DFT results

GGA-PBE predicts that LiBaP (P-6m2) has a net magnetization of 0.00 μB/atom. HSE predicts that CuSi4P3 (#9) has a calculated band gap Eg of 0.83 eV.